{"formula": "hydroxylated monoclinic HfO2(-111), with 2.3 terminal OH and 2.3 bridging OH per nm²", "case": "band of the O-H stretch of OH bonded to two Hf (one mode per cell) at the reacting site after the step O-H* + HfCl4 → O-HfCl3* + HCl, 1.3 nm² cell", "xc": "rev-vdW-DF2", "remark": "not checked against measurements; the product may have lower forms", "I_IR per cell (E ⊥ surface) [km/mol]": 1.1}
{"formula": "amorphous mixed oxide of indium, gallium and zinc in the atomic proportions 4:2:3", "case": "Zn atom (bonded to 4 O; 3.09 Å from the defect) at an O vacancy (charge +2; the missing O was bonded to 2 In and 1 Zn; nearest metals Zn at 2.0 Å, In at 2.4 Å, In at 2.6 Å, In at 3.1 Å and Zn at 3.1 Å)", "xc": "HSE06 on r2SCAN geometries", "remark": "such values missed their lab check; a learned potential made the glass", "⁶⁷Zn quadrupole coupling constant (C_Q) [MHz]": 31.7}
{"formula": "InGaZnO4 (amorphous, low density, 5.53 g/cm³)", "case": "Ga atom (neighbours O at 1.79, 1.85, 1.86 and 1.88 Å; nearest metal Ga at 2.99 Å; 2.33 Å from the defect) at interstitial H (charge +1; as a hydroxyl; nearest metals Ga at 2.3 Å, Zn at 2.6 Å, Zn at 2.7 Å, Ga at 2.9 Å and In at 3.1 Å)", "xc": "LAK on r2SCAN geometries", "remark": "such values missed their lab check; a learned potential made the glass", "gallium-71 quadrupolar coupling C_Q [MHz]": -18.5, "electric-field-gradient (EFG) asymmetry η": 0.44}
{"formula": "non-crystalline SiO2 with 1 mol of OH per 6 mol of Si (simulation cell Si36O75H6)", "case": "reaction Si-O + HCl → Si-Cl + H-O of one molecule with one Si-O bond, single typical site: bond length 1.59 Å, Si under attack with 4 O neighbors, departing O with 2 Si neighbors and a bond angle of 172°", "xc": "r2SCAN+rVV10", "remark": "not checked against measurements; the glass is a bond-switching model", "initial-state energy (molecule next to the bond) referenced to the free gas and the bare glass [eV]": 0.09}
{"formula": "reaction RuCp2* → Ru(Cp)* + (Cp)* on Ru(0001) precovered with 7.5 H per nm²", "case": "1.59 nm² surface supercell", "xc": "optB88-vdW//rev-vdW-DF2", "remark": "the same calculation in rev-vdW-DF2 missed its lab check on clean surfaces' barriers; DFT didn't follow the whole path", "activation energy from the adsorbed reactant [eV]": 1.47, "transition-state energy referenced to the vapor-phase reactant [eV]": 0.45}
{"formula": "amorphous SiO2 with 4.1 OH per nm²", "case": "reaction O-H* + Si2H6 → O-SiH2(SiH3)* + H2, 1.45 nm² cell, gas at 10 Pa", "xc": "transition-state theory on optB88-vdW//r2SCAN+rVV10", "remark": "r2SCAN+rVV10 missed its lab check on sticking probabilities; one patch of a glass that a learned potential made; the slab has a lower form", "Arrhenius activation energy at 250 °C, relative to the adsorbed state [eV]": 1.43, "log10(k/s⁻¹) from the adsorbed state at 250 °C": -3.1, "log10 of the reverse rate constant in s⁻¹ at 250 °C": -11.5, "log10 of the reaction probability per impingement at T = 250 °C": -12.7}
{"formula": "gas-phase reaction Mo(CO)5(PMe3) → Mo(CO)4(PMe3) + CO", "xc": "ωB97M-V//PBE0-D3(BJ)", "remark": "this method missed its lab check", "reaction enthalpy for bond cleavage at 298 K [kJ/mol]": 160.1, "reaction free energy at 298 K and 1 bar [kJ/mol]": 116, "reaction free energy at 500 K and 1 bar [kJ/mol]": 85, "reaction free energy at 700 K and 1 bar [kJ/mol]": 55}
{"formula": "antipolar orthorhombic (Pbca) Hf0.5Zr0.5O2 doped with 18.8 cat.% Fe, charge-compensated by oxygen vacancies on 4.69% of the O sites", "case": "zero external stress, random alloy modelled by one Hf13Zr13Fe6O61 SQS", "xc": "DFT-LDA", "remark": "not checked against measurements", "smallest of the three pseudocubic lattice parameters [Å]": 4.946, "intermediate pseudo-cubic cell parameter [Å]": 5.003, "largest pseudocubic lattice parameter [Å]": 5.153}
{"formula": "electron-induced dipolar dissociation of gaseous SnOBr2 into Br⁻ and rearranged SnOBr⁺", "xc": "B2GP-PLYP-D3(BJ)//ωB97X-D3(BJ)", "remark": "not checked against measurements", "thermodynamic energy threshold E_thr at 0 K [eV]": 7.44}
{"formula": "gas-phase dissociation GeCl(OEt)⁺ → Ge(OEt) + Cl⁺", "xc": "ωB97M-V//ωB97X-D3(BJ)", "remark": "not checked against measurements", "dissociation energy at 0 K [eV]": 7.76}
{"formula": "cuprite (red copper oxide)", "case": "titanium-on-copper substitution (Ti_Cu)", "xc": "DD-RSH-CAM", "remark": "this charge state isn't settled", "nearest-neighbour distance d_NN of Ti (neighbour: O), charge +2 [Å]": 1.84, "off-center displacement of Ti (charge state +2) [Å]": 1.02, "nearest-neighbour distance d_NN of Ti (neighbour: O), charge +1 [Å]": 1.89, "off-center displacement of Ti (charge state +1) [Å]": 0.01}
{"formula": "gas-phase reaction Zr(NMe2)4(NH2Me) → Zr(NMe2)4 + MeNH2", "xc": "r2SCAN-D4//PBE0-D3(BJ)", "remark": "not checked against measurements", "reaction enthalpy for bond cleavage at 298 K [kJ/mol]": 50.2}
{"formula": "HfO2 in the polar orthorhombic Pca2_1 structure doped with Si at 3.12% of cation sites and containing uncompensated O vacancies at 3.12% of O sites", "case": "zero pressure, single Hf31SiO62 SQS realization, lowest switching path found with all atoms free to move independently, 32 f.u.", "xc": "DFT-LDA", "remark": "not checked against measurements; the saddle is unconfirmed; a path that begins at a vacancy wasn't tried", "activation barrier for ferroelectric switching [meV per formula unit]": 49.5}
{"formula": "Mo_i in amorphous Ga2O3", "case": "midgap Fermi level", "xc": "DD-PBE0 on r2SCAN geometries", "remark": "not checked against measurements; a learned potential made the glass; a higher charge may be more stable", "preferred charge state [e]": 4}
{"formula": "single Re atom on free-standing monolayer 1H-TaS2 with a single Ta vacancy", "xc": "RPBE on rev-vdW-DF2 geometries", "remark": "the same calculation in r2SCAN+rVV10 missed its lab check; the top is a crossing of two electronic states; a second code binds it more weakly", "penetration transition-state energy vs. free atom [eV]": -5.91}
{"formula": "CH occupying one tellurium site in suspended monolayer GaTe", "xc": "HSE06 hybrid DFT", "remark": "the spin is unsure; such sites, shapes and spins missed their lab check", "total spin magnetization for charge state +1 [μ_B]": 2}
{"formula": "Ge(110) surface with all other surface sites capped by H", "case": "reaction GeH4(g) → GeH3* + H* (dissociative adsorption) at two bonded surface atoms (bare Ge and bare Ge), surface cell area 1.36 nm²", "xc": "r2SCAN+rVV10", "ZPE contribution to the surface reaction barrier E_a, referenced to the adsorbed reactant [eV]": -0.03, "zero-point vibrational energy (ZPVE) correction to the TS energy, relative to the separated reactants [eV]": -0.01, "ZPE correction to the adsorption energy of the unreacted adsorbed state [eV]": 0.02, "ZPE correction to the reaction energy, separated reactants → product [eV]": 0.04}
{"formula": "titanium disilicide", "sg": "Fddd, no. 70", "case": "iron-on-silicon substitution (Fe_Si)", "xc": "r2SCAN meta-GGA", "remark": "not checked against measurements", "Fe impurity formation energy, referenced to bulk Fe and bulk Si [eV]": 1.49}
{"formula": "aqueous Si-O bond rupture in the Si(OSiH3)2(NH2)-OSiH3 cluster model of Si oxynitride with HF as the etching species", "case": "microsolvated by 3 extra waters, 1 mol/L etchant, associative route", "xc": "PBE0-D3(BJ)/SMD//B3LYP-D4", "remark": "this method missed its lab check; the vibrations don't confirm a saddle", "TS4 Gibbs energy ΔG referenced to the separate reactants at 25 °C (Si–O bond rupture) [kJ/mol]": 16.6}
{"formula": "S vacancy near the interface of amorphous HfO2 on monolayer WS2", "case": "1.5 Å deep in single-layer WS2 (interface 2), W-coordinated site, CN = 3", "xc": "HSE06+D3(BJ)", "remark": "one site in one model; this method missed its lab check", "CTL (0/-1) referenced to the VBM of single-layer WS2 [eV]": 1.53, "transition level below conduction band of monolayer WS2 (0/-1) [eV]": 0.54, "Fermi level above the amorphous HfO2 VBM at which charge states 0 and -1 have equal formation energy [eV]": 2.88, "depth of the (0/-1) defect level below the conduction band edge of amorphous HfO2 [eV]": 2.67}
{"formula": "gas-phase dissociative ionization e⁻ + Mg(vinyl)Cl → Mg(vinyl) + Cl⁺ + 2 e⁻", "xc": "ωB97M-V//ωB97X-D3(BJ)", "remark": "not checked against measurements", "thermodynamic energy threshold E_thr at 0 K [eV]": 17.94}
{"formula": "4-cation-layer rutile (P42/mnm) GeO2(110) slab in vacuum", "case": "2×1 cell, with 2 × (O replaced by 2 F) on each face per 36 Å² cell", "xc": "r2SCAN+rVV10", "remark": "the same calculation in HSE06 missed its lab check; the k-mesh can miss a band edge", "bulk-referenced ionization potential (average of the two surfaces) [eV]": 9.67}
{"formula": "vanadium film strained to the in-plane lattice constant of bare cubic TaN(100)", "xc": "r2SCAN+rVV10", "remark": "this method missed its lab check on wetting; depends on the slab's thickness, as the crystal is unstable; includes a change of the substrate itself; a soft, vacancy-free slab, unlike the real crystal; the slab's layers can slide, which moves energies by 0.2 eV", "ΔE_f (ML 1) per atom vs. unstrained bulk metal, negative for wetting [eV]": 0.19, "energy per atom to add ML 2, referenced to strain-free bulk metal [eV]": -0.38, "energy per unit area to cover the bare substrate with one monolayer taken from the bulk metal [J/m2]": 0.31, "monolayer binding energy per adatom, relative to atoms in vacuum, for the first ML (> 0 if bound) [eV]": 4.72}
{"formula": "rutile TiO2 with 1 Ti replaced by Te in a supercell of 16 formula units", "case": "stress-free, space group Fmm2, the ideal rutile cell's axes a ≤ b, single domain at 0 K and fixed strain", "xc": "DFT-LDA", "remark": "the same calculation in r2SCAN+rVV10 missed its lab check; a very soft mode makes the permittivity uncertain along one axis; functionals disagree on how polar it is; undoped rutile TiO2 comes out much too soft", "static relative permittivity ε_r (lowest principal value)": 320, "principal static dielectric constant ε_2 (ε_1 ≤ ε_2 ≤ ε_3)": 355, "highest principal value of the static permittivity tensor": 700}
{"formula": "amorphous In-Ga-Zn oxide (In:Ga:Zn = 1:3:2)", "case": "Ga atom (neighbours O at 1.80, 1.84, 1.86 and 1.87 Å; nearest metal Zn at 2.92 Å; 2.35 Å from the defect) at interstitial H (charge +1; as a hydroxyl; nearest metals Ga at 2.3 Å, Zn at 2.7 Å, In at 2.7 Å, Ga at 2.9 Å and In at 2.9 Å)", "xc": "HSE06 on r2SCAN geometries", "remark": "such values missed their lab check; a learned potential made the glass", "gallium-71 quadrupolar coupling C_Q [MHz]": -17.7, "electric-field-gradient (EFG) asymmetry η": 0.31}
{"formula": "diamond cubic Si", "sg": "Fd-3m", "case": "Ti on Si's site, neutral, 1e20 defects/cm³", "xc": "r2SCAN + T-matrix and Boltzmann transport", "remark": "this method missed its lab check", "LTC at 300 K with the defect modelled solely by its mass difference ΔM [W/m·K]": 138, "κ_lat at 300 K with the defect modeled as a pure force-constant perturbation [W/m·K]": 81.1}
{"formula": "iridium", "sg": "Fm-3m, no. 225", "case": "substitutional Si (Ir site) at the 1/2⟨110⟩ dislocation of 60° character, 1/2⟨110⟩(111) slip system, dislocation line along ⟨110⟩, one defect every 8.1 Å along the dislocation", "xc": "DFT (PBEsol)", "remark": "the same calculation in r2SCAN missed its lab check in other metals", "binding energy to the dislocation (positive = attractive) [eV]": 0.81}
{"formula": "the gas-phase dissociation ZnF(acac) → Zn(acac) + F", "case": "acac: acetylacetonato", "xc": "r2SCAN-D4//ωB97X-D3(BJ)", "remark": "not checked against measurements", "BDE at 0 K [eV]": 5.25}
{"formula": "molecular O2 trapped interstitially in an amorphous In/Ga/Zn oxide, In:Ga:Zn = 5:1:3", "case": "at a site beside a void where it rests at charge -1 as a superoxide ion, with O bonded to In at 2.46 Å, and O bonded to Zn at 2.09 Å, Zn at 2.16 Å", "xc": "HISS", "remark": "a learned potential made the glass; not checked against measurements, and a related check on crystals missed; one site in one model", "(−/2−) defect level below the bottom of the conduction band [eV]": 0.57}
{"formula": "a-Si2N2O", "case": "reaction Si-O + HBr → Si-Br + H-O of one molecule with one Si-O bond, at the transition state for one 1.62 Å bond selected for low TS energy, attacked Si coordinated to 2 O and 2 N, leaving O to 2 Si at 120° to that bond", "xc": "r2SCAN+rVV10", "remark": "a learned potential made the glass; the attacked bond doesn't fully break; a higher saddle may lie on the way", "distance of the departing oxygen atom from the attacked silicon atom [Å]": 1.72, "distance between the attacked Si and the Br of the molecule [Å]": 2.83, "distance d(Br–H) between the molecule's Br and the H being transferred [Å]": 1.85, "O(leaving)–H(transferred) distance [Å]": 1.06}
{"formula": "perovskite cell of 8 SrTiO3 units with co-substitution of 1 Sr by Na and 1 O by F", "case": "most stable configuration found, fully relaxed cell, monoclinic Cm, pseudocubic a ≤ b ≤ c, monodomain, constant strain, T = 0 K", "xc": "DFT (PBEsol)", "remark": "the same calculation in r2SCAN+rVV10 missed its lab check; seems to include a switch that may be irreversible; the cell is polar, so this may be a frozen ferroelectric's response; omits the quantum motion that keeps real SrTiO3 non-polar", "ε_r along c between E = −1 and +1 MV/cm": 200, "P_ind (1 MV/cm, c axis, stiffer polarity) [μC cm⁻²]": 7.85, "stored energy density at 1 MV/cm along c (stiffer field polarity) [J/cm³]": 3.41, "field-induced polarisation along c at 1 MV/cm, softer sense [μC cm⁻²]": 27.32, "energy storage density at 1 MV/cm in the softer direction along the c axis [J/cm³]": 4.27}
{"formula": "near-interface oxygen vacancy with H and F added to it in the a-SiO2/a-InGaZnO4 stack (model 2)", "case": "5.7 Å from interface 1 on the amorphous SiO2 side", "xc": "HISS", "remark": "one site in one model; not checked against measurements", "E_pass (H2 and F2 molecular references, < 0 if exothermic) at E_F = E_midgap of amorphous InGaZnO4 [eV]": -4.56, "passivation reaction energy (negative if exothermic) from HF (Fermi level at mid-gap of amorphous InGaZnO4) [eV]": -1.52}